crystal & symmetry & system & functional & remark & formation energy E_f [eV] \\
\hline
trigonal HfSn3SSe7 & P3m1 & neutral Va_{Se} center (site 2 of 7), 36-atom cell, from the pure elements & r2SCAN+D3(BJ) & - & 4.07 \\
tetragonal LaYAuZn & P4mm & neutral Au_{Y} center, 32-atom cell, from the pure elements & r2SCAN & - & 0.73 \\
monoclinic HfPd5Cu2 & C2/m & neutral Va_{Pd} center (next to 4 Hf and 8 Pd), 32-atom cell, from the pure elements & SevenNet-0 (machine-learned potential) & - & 1.31 \\
monoclinic LaZnAl & C2/m & neutral Va_{Al} center, 24-atom cell, from the pure elements & r2SCAN & - & 1.87 \\
Ga5AlAs5Sb & Pm & neutral F interstitial, 24-atom cell, from the pure elements & r2SCAN & - & -2.50 \\
monoclinic K2Ag2ZrS4 & C2 & neutral Va_{Zr} center, 36-atom cell, from the pure elements & SevenNet-0+D3(BJ) (machine-learned potential) & - & 7.14 \\
monoclinic Sc5GaN6 & C2/m & neutral Va_{Sc} center (site 1 of 3), 36-atom cell, from the pure elements & PET-OMat-S (machine-learned potential) & - & 8.95 \\
monoclinic MgVO2 & C2/m & neutral Li_{i} center, 32-atom cell, from the pure elements & PBEsol & doubtful: the cell isn't fully relaxed & 4.46 \\
B2AsP & P-4m2 & neutral As-on-B antisite, 32-atom cell, from the pure elements & PBEsol & - & 3.90 \\
Cd6HgS5Se2 & R3m & neutral S vacancy (site 2 of 5), 42-atom cell, from the pure elements & PET-MAD-S 1.6+D3(BJ) (machine-learned potential) & - & 3.17 \\
orthorhombic CrMnSb2O8 & Cmmm & neutral He_{i} center, 24-atom cell, from the pure elements & HSE06 & not the ground state; doubtful: it includes the strain energy of another functional's geometry & 1.77 \\
orthorhombic Ba2Pt4Ga3Sb & C222 & neutral Va_{Ga} center (4-fold site), 30-atom cell, from the pure elements & PBEsol & - & 1.30 \\
tetragonal Ag3Al & P4/mmm & neutral Va_{Ag} center (site 3 of 4), 32-atom cell, Al-rich & OFR2 & doubtful: it includes the strain energy of another functional's geometry & 0.70 \\
orthorhombic In2Ga2P3As & Amm2 & neutral P_{In} center, 32-atom cell, from the pure elements & r2SCAN+D3(BJ)-ATM & - & 2.64 \\
In3Ga3STe5 & - & neutral Te_{S} center in a sheet, 60-atom cell, from the pure elements & r2SCAN & - & 0.35 \\
orthorhombic InAl3As2Sb2 & Cmm2 & neutral Va_{As} center, 32-atom cell, from the pure elements & HSE06 & doubtful: it includes the strain energy of another functional's geometry & 3.75 \\
trigonal La3SeS2 & P-3m1 & neutral Va_{S} center, 24-atom cell, from the pure elements & PET-MAD-S 1.6 (machine-learned potential) & - & 5.28 \\
cubic NbVF6 & Fm-3m & neutral F_{i} center, 32-atom cell, from the pure elements & r2SCAN & not the ground state; doubtful: the run may have ended in a false, metastable or unconverged electronic or spin state & -2.13 \\
monoclinic Y6GaTe5 & C2/m & neutral Va_{Y} center (site 1 of 2), 36-atom cell, from the pure elements & r2SCAN & - & 1.53 \\
Ba5Ga5Sn & P-6m2 & neutral Sn-on-Ga antisite (4-fold site), 33-atom cell, from the pure elements & SevenNet-l3i5 (machine-learned potential) & - & -0.03 \\
monoclinic Cs2PbSn2Te4 & C2/m & neutral Pb_{i} center, 27-atom cell, from the pure elements & LAK & doubtful: it includes the strain energy of another functional's geometry & 1.57 \\
tetragonal Sc3In2Al & P4/mmm & neutral Va_{Al} center, 24-atom cell, from the pure elements & r2SCAN & - & 2.23 \\
Pd2NiSe4 & Imma & neutral Ni vacancy, 28-atom cell, from the pure elements & optPBE-vdW & doubtful: it includes the strain energy of another functional's geometry & 1.59 \\
tetragonal Ca2GaBi4 & I4/mmm & neutral Ca_{Bi} center, 28-atom cell, from the pure elements & SevenNet-0 (machine-learned potential) & - & -0.64 \\